We ran DFT (r2SCAN) on an In atom (bonded to 6 O; 3.56 Å from the defect) at interstitial H (charge -1; as H on metal; nearest metals Zn at 1.7 Å, In at 1.9 Å, Zn at 2.4 Å, In at 3.1 Å and Ga at 3.5 Å) in amorphous InGaZnO₄ (a-InGaZnO₄) (remark: not checked against measurements; a learned potential made the glass; usually not the lowest form at this charge; without the cell's charged background, about 0.2 eV higher per unit of positive charge; with the core hole its sign may differ) and found that its In 1s binding energy shift in the initial-state approximation, relative to the In mean in the pristine film is -0.19 eV and its In 1s BE shift (initial state only, same atom, defective minus pristine) is -0.14 eV.